{"compound": "regular O site near the interface between amorphous InGaZnO4 and amorphous SiO2 on top of it", "system": "5.6 Å into the amorphous SiO2 from interface 2, total charge +1, reaction: among the atoms of O-H, a step that breaks O-H and forms O-H", "method": "r2SCAN + harmonic transition-state theory", "remark": "one path at one site in one model; a more direct path may be much lower; only H's modes are counted, with one too many at the saddle; no tunnelling; not checked against measurements", "kinetic isotope effect on the forward rate, hydrogen over deuterium (at 125 °C)": 2.0, "kinetic isotope effect on the forward rate, hydrogen over deuterium (at 400 °C)": 1.4}
{"compound": "reaction Mo(C6H6)(CO)3* → Mo(cyclo[CCHCHCHCHCH])(CO)3* + H* on Mo(110)", "method": "harmonic transition-state theory on rev-vdW-DF2", "remark": "this method missed its lab check on barriers; it probably has a faster way to split", "log10 of the forward rate constant in s⁻¹ (200 °C)": 4.6, "log10 of the forward rate constant in s⁻¹ (300 °C)": 6.4, "log10 of the forward rate constant in s⁻¹ (400 °C)": 7.7, "log10 of the backward rate constant in s⁻¹ (300 °C, per site at unit coverages)": 1.7, "log10 of the reaction probability per collision from the gas (300 °C)": 0.0}
{"compound": "thermal ALD of WSi2 on Si-terminated tetragonal WSi2(112) from WOCl4, then SiH3Cl", "system": "doses: 10 Pa for 2 s then 100 Pa for 10 s, with 5 s purges", "method": "a mean-field microkinetic model on r2SCAN+rVV10//rev-vdW-DF2 (worse than guessing on published processes)", "remark": "this model missed its lab check; some by-products' volatility is assumed; saturation is unsure, as dense layers rebuild the surface; no growth of WSi2, with solid SiO2 favoured; that may be false, as this functional puts deposition too far uphill; not yet steady", "net Si growth per cycle (200 °C) [atoms/nm²]": 0.017, "net W growth per cycle (200 °C) [atoms/nm²]": 0.00}
{"compound": "amorphous Si4O5N2", "system": "one CH4 molecule, at one cell's lowest site, centred 2.63 Å from the nearest atom of the undisturbed glass, closest contact H to O 2.17 Å", "method": "rev-vdW-DF2 on r2SCAN+rVV10 geometries", "remark": "not checked against measurements; a learned potential made the glass", "solution energy (from the free gas, negative if bound) [eV]": 0.19}
{"compound": "tetragonal-phase (P4mm) PbTiO3(001) with RuO2-terminated SrRuO3(001) top and bottom contacts shorted together", "system": "17 cation planes thick, ending in PbO, cubic perovskite SrRuO3 strained to fit the film, abrupt single-domain model, with Sr in place of all the outermost cations at its top interface, polarized away from the top interface", "method": "RPBE on r2SCAN+rVV10 geometries", "remark": "the same calculation in HSE06 missed its lab check; sensitive to spin; a band edge is near the Fermi level in r2SCAN+rVV10, so carriers may spill into the film", "electron barrier (interface that the polarization points away from) [eV]": 1.38, "electron barrier (interface that the polarization points toward) [eV]": 0.04, "hole barrier (interface that the polarization points away from) [eV]": 0.31, "hole barrier (interface that the polarization points toward) [eV]": 1.65}
{"compound": "(101) surface of α-cristobalite SiO2 with a single-silanol density of 4.9 nm⁻²", "system": "Hf atom (bonded to 4 O, and to O of the surface) of intact adsorbed Hf(OiPr)4, coverage 0.61 per nm²", "method": "HSE06 ΔSCF on r2SCAN+rVV10 geometries", "remark": "not checked against measurements; at best metastable, as a reacted form is lower; less sure for a transition metal in a compound", "core-level Hf 4f7/2 binding-energy shift (relative to Hf bonded to 4 O in gaseous Hf(OiPr)4) [eV]": 0.11}
{"compound": "amorphous InGaZnO4", "system": "Ga atom (bonded to 4 O; 3.60 Å from the defect) at an O vacancy (charge +2; the missing O was bonded to 2 In and 1 Ga; nearest metals In at 2.3 Å, In at 2.5 Å, Ga at 3.0 Å, In at 3.2 Å and Ga at 3.4 Å)", "method": "HSE06 on r2SCAN geometries", "remark": "such values missed their lab check; a learned potential made the glass", "quadrupole coupling C_Q of ⁷¹Ga [MHz]": 31.8}
{"compound": "perovskite SrZrO3", "system": "(001) film at -1% biaxial strain, space group P21/m", "method": "r2SCAN+rVV10", "remark": "not checked against measurements", "strain energy relative to the stress-free cell [meV per formula unit]": 13.1, "mean in-plane stress (positive if tensile) [GPa]": -3.1}
{"compound": "Ni5Al3", "space_group": "Cmmm", "system": "0.2 at.% excess Al, with the a axis shorter than b", "method": "PBEsol + dilute-defect thermodynamics", "remark": "the same calculation in r2SCAN missed its lab check on diffusion in compounds", "effective activation energy at 300 °C of diffusion by the Ni vacancy, formation plus migration (along a) [eV]": 2.24, "effective activation energy at 300 °C of diffusion by the Ni interstitial, formation plus migration (along a) [eV]": 4.37}
{"compound": "SiBrI2(a) → SiI2(a) + Br(a) on the Si-terminated (110) face of Mo3Si", "method": "RPBE//rev-vdW-DF2", "remark": "not checked against measurements", "reaction energy (each species adsorbed separately) [eV]": 0.23}
{"compound": "bare Si(100) p(2×2) surface with tilted dimers", "system": "Pt atom (bonded to 4 C, and to Si of the surface) of intact adsorbed Pt(MeCp)Me3, coverage 0.85 per nm²", "method": "HSE06 ΔSCF on r2SCAN+rVV10 geometries", "remark": "its lab check passed, but had no case like this; partly dissociated, with a bond stretched by over 18%; its calibration, in a metal, may not carry over; at best metastable, as a reacted form is lower; less sure, as electrons probably drifted into a level that the hole pulls down; less sure for a transition metal in a compound", "core-level Pt 4f7/2 binding energy (from the vacuum level of the adsorbate-free surface, calibrated to one measured line) [eV]": 78.53}
{"compound": "gaseous Co3(CO)9Se", "system": "from the crystal with space group P-1, 2 formula units per primitive cell", "method": "r2SCAN on an unrelaxed geometry taken from a crystal", "energy of the S = 3/2 state relative to the S = 1/2 state [kJ/mol]": 138, "energy of the S = 5/2 state relative to the S = 1/2 state [kJ/mol]": 269, "energy of the S = 7/2 state relative to the S = 1/2 state [kJ/mol]": 537, "energy of the S = 9/2 state relative to the S = 1/2 state [kJ/mol]": 908, "energy of the S = 11/2 state relative to the S = 1/2 state [kJ/mol]": 1279, "energy of the S = 13/2 state relative to the S = 1/2 state [kJ/mol]": 1649}
{"compound": "bare TiN(100)", "system": "reaction TiCl4 → TiCl3* + Cl*, 1.16 nm² cell, gas at 10 Pa", "method": "transition-state theory on rev-vdW-DF2//r2SCAN+rVV10", "remark": "this method missed its lab check on sticking probabilities; a structure isn't fully relaxed; the path was followed in a higher electronic state; the product can fall back, so it assumes a further step that takes 1 s", "log10 of the net rate per site in s⁻¹, ignoring competing reactions (150 °C)": -11.6, "log10 of the net rate per site in s⁻¹, ignoring competing reactions (250 °C)": -9.2, "log10 of the net rate per site in s⁻¹, ignoring competing reactions (350 °C)": -7.5, "log10 of the net rate per site in s⁻¹, ignoring competing reactions (450 °C)": -6.3}
{"compound": "hydroxylated w-ZnO(0001) with a bridging OH coverage of 5.6 nm⁻²", "system": "Si atom (in ClH2Si; bonded to 2 H and Cl, and to O of the surface) of the adsorbed product of the step O-H* + SiH2Cl2 → O-SiH2Cl* + HCl, coverage 0.92 per nm²", "method": "HSE06 ΔSCF on r2SCAN+rVV10 geometries", "remark": "its lab check passed, but had no case like this; the slab has an unscreened polarization field; the slab's own field lowers the top's lines by roughly 0.2 eV against the substrate's; the product may have lower forms", "core-level Si 2p3/2 binding energy (from the vacuum level of the adsorbate-free surface, calibrated to one measured line) [eV]": 105.52}
{"compound": "a free-standing (010) film of 6 cation layers cut from polar orthorhombic (Pca21) HfO2", "system": "polar axis c, with 2 × (O added as a peroxide) on each face per 26 Å² cell", "method": "r2SCAN+rVV10", "remark": "not checked against measurements", "effective coordination number in cation layer 1 (counted from the face with the higher vacuum level)": 6.5, "effective coordination number in cation layer 2 (counted from the face with the higher vacuum level)": 6.7, "effective coordination number in cation layer 3 (counted from the face with the higher vacuum level)": 6.8, "effective coordination number in cation layer 4 (counted from the face with the higher vacuum level)": 6.8, "effective coordination number in cation layer 5 (counted from the face with the higher vacuum level)": 6.5, "effective coordination number in cation layer 6 (counted from the face with the higher vacuum level)": 7.4}
{"compound": "O-for-N substitution in the TiN(001)/a-Al2O3/TiN(001) stack (excess O: 5.2 nm⁻²)", "system": "in the electrode's outer plane at interface 1, at a site bonded to 5 Ti, 8.6×10¹³ per cm²", "method": "PBEsol", "remark": "one site in one model; only its sign was checked against measurements", "shift of the electron barrier (positive if the effective work function rises) [eV]": -0.06}
{"compound": "gaseous Ru(PF3)2", "system": "name: bis(trifluorophosphine)ruthenium", "method": "B2GP-PLYP-D3(BJ)//ωB97X-D3(BJ)", "remark": "not checked against measurements; a ground state's spin is unsure", "vertical ionization energy [eV]": 7.89, "adiabatic ionization energy [eV]": 7.22, "adiabatic electron affinity [eV]": 2.20}
{"compound": "aqueous oxidation of the Si-H bond of Si(NH2)3-H (a cluster model of hydrogen-rich nitride or polysilazane) by HO2⁻", "system": "3 further explicit waters, etchant at 1 mol/L, multistep oxidation", "method": "PBE0-D3(BJ)/SMD//B3LYP-D4", "remark": "this method missed its lab check", "Gibbs energy barrier at 25 °C (largest rise from the reactants or any minimum reached first) [kJ/mol]": 49.7, "log10 of the Eyring rate per bond in s⁻¹ (25 °C, 1 mol/L of etchant)": 4.1}
{"compound": "amorphous ternary oxide containing indium and gallium in a mole ratio of 2 to 1", "system": "O atom (bonded to 2 In and 1 Ga at 1.90 to 2.04 Å), defect-free, quenched sample 1", "method": "r2SCAN with semicore states", "remark": "such values missed their lab check; a learned potential made the glass", "quadrupole coupling C_Q of ¹⁷O [MHz]": 5.12}
{"compound": "bixbyite In2O3", "space_group": "Ia-3", "system": "Ge on In's site next to interstitial F, charge +1, spin 1/2, on the In site with 6 O at a mean 2.18 Å, about C1 symmetry, nucleus: In with 1 F at 2.14 Å and 6 O at 2.14 to 2.29 Å, 2.29 Å from the atom with the most spin", "method": "HSE06", "remark": "a lower, rearranged state exists; the isotropic part lacks core polarization", "principal ¹¹⁵In hyperfine value (smallest in size) [MHz]": -31.3, "principal ¹¹⁵In hyperfine value (middle in size) [MHz]": -32.7, "principal ¹¹⁵In hyperfine value (largest in size) [MHz]": -34.7}
{"compound": "La3MgBi5", "space_group": "P63/mcm", "system": "r2SCAN structure", "method": "LAK + Boltzmann transport with a constant mean free path", "remark": "the same calculation in r2SCAN missed its lab check; without dispersion, so weakly bound layers or chains may lie too far apart", "apparent carrier density from the size of the mean Hall coefficient at 295 K [×10²² cm⁻³]": 2.24, "Hall mobility at 295 K per nm of mean free path [cm²/(V s)]": 0.914}
{"compound": "bare Ru(0001)", "system": "reaction Ru(PhEt)(Et-chd) → Ru(PhEt)* + Et-chd* (Ru(PhEt)(Et-chd) = (1-ethyl-1,4-cyclohexadiene)(ethylbenzene)ruthenium) at a full inhibitor layer of (dimethylamino)trimethylsilane (bound by SiMe3(NMe2) → SiC5H14N* + ½ H2; 1.9 per nm²), 1.57 nm² cell, gas at 10 Pa", "method": "transition-state theory on rev-vdW-DF2//r2SCAN+rVV10", "remark": "not checked against measurements; from a constrained structure, not a true saddle; the inhibitors move aside, over an unknown barrier; with estimated vibrations", "Arrhenius activation energy of the reaction from the adsorbed state (250 °C) [eV]": 2.43, "log10 of the rate constant of the reaction from the adsorbed state in s⁻¹ (250 °C)": -8.4, "log10 of the reaction probability per collision (250 °C)": -26.7}
{"compound": "the reaction Co(Cp)* → Co* + (Cp)* on Co/Si-terminated CoSi2(110)", "method": "harmonic transition-state theory on optB88-vdW//rev-vdW-DF2", "remark": "the same calculation in rev-vdW-DF2 missed its lab check on barriers", "log10 of the forward rate constant in s⁻¹ (200 °C)": 11.0, "log10 of the forward rate constant in s⁻¹ (300 °C)": 11.5, "log10 of the forward rate constant in s⁻¹ (400 °C)": 11.9, "log10 of the backward rate constant in s⁻¹ (300 °C, per site at unit coverages)": 7.6}
{"compound": "gas-phase dissociation ZnMe(NC4H8) → ZnMe + NC4H8", "system": "ligand: pyrrolidino", "method": "B2GP-PLYP-D3(BJ)//ωB97X-D3(BJ)", "remark": "not checked against measurements", "bond dissociation energy at 0 K [eV]": 2.96}
{"compound": "thermal Ir ALD on Ir(111) with (MeCp)Ir(CHD) as the precursor, O2 as the first co-reactant and H2 as the second", "system": "doses: 10 Pa for 2 s then 100 Pa for 10 s then 100 Pa for 10 s, with 5 s purges, chd: 1,3-cyclohexadiene", "method": "a mean-field microkinetic model on r2SCAN+rVV10//rev-vdW-DF2 (worse than guessing on published processes)", "remark": "this model missed its lab check; the model has no sink for the precursor's carbon, so any that stays limits growth", "lowest temperature of the ALD window (scanned from 50 to 400 °C) [°C]": 125}
{"compound": "PdAl", "space_group": "P213", "system": "off-center O_Pd", "method": "RPBE + defect scattering theory", "remark": "not checked against measurements", "residual resistivity in the dilute limit [μΩ cm per at.%]": 50.1}
{"compound": "CH3NC(CH3)NC adsorbate on Rh(111)", "method": "RPBE//rev-vdW-DF2", "remark": "the same calculation in rev-vdW-DF2 missed its lab check", "formation energy (against CH4(g), NH3(g) and H2(g)) [eV]": 5.82}
{"compound": "neutral loss of CO on electron ionization of gaseous W(CO)3(PH3) (products: W(CO)2(PH3)⁺ + CO + 2 e⁻)", "method": "ωB97M-V//ωB97X-D3(BJ)", "remark": "not checked against measurements; far from the other functionals; a ground state's spin is unsure", "thermochemical threshold energy at 0 K [eV]": 9.12}
{"compound": "CaCu4In", "space_group": "F-43m", "method": "r²SCAN", "remark": "not checked against measurements", "share of the projected density of states at the Fermi level (Ca s orbitals) [%]": 2, "share of the projected density of states at the Fermi level (Ca p orbitals) [%]": 1, "share of the projected density of states at the Fermi level (Ca d orbitals) [%]": 5, "share of the projected density of states at the Fermi level (Cu s orbitals) [%]": 14, "share of the projected density of states at the Fermi level (Cu p orbitals) [%]": 14, "share of the projected density of states at the Fermi level (Cu d orbitals) [%]": 21}
{"compound": "sapphire (aluminium oxide)", "system": "H_i defect, net spin 0 μB at charge +1 and 1 μB at charge 0", "method": "HISS", "remark": "one charge is never the lowest (negative U); other motions may carry the capture; one vibration describes it poorly; from an extrapolated curve; such barriers missed their lab check, and real ones can be far lower", "Marcus capture barrier (hole capture at charge 0) [eV]": 0.25}
{"compound": "wet-etch reaction in which liquid water breaks the Si-Si bond of silicon modeled as a Si(OH)3-SiH3 cluster", "system": "4 further explicit waters, in pure water, associative path", "method": "ωB97M-V/C-PCM//B3LYP-D4", "remark": "this method missed its lab check", "Gibbs energy barrier at 25 °C (largest rise from the reactants or any minimum reached first) [kJ/mol]": 98.0, "log10 of the Eyring rate per bond in s⁻¹ (25 °C, in pure water)": -4.4}
{"compound": "gas-phase ion-pair formation e⁻ + nPrCOOH → CH3CH2CH2CO2⁺ (as loosely held pieces) + H⁻ + e⁻", "system": "parent molecule: butyric acid", "method": "B2GP-PLYP-D3(BJ)//ωB97X-D3(BJ)", "remark": "not checked against measurements", "thermochemical threshold energy at 0 K [eV]": 10.22}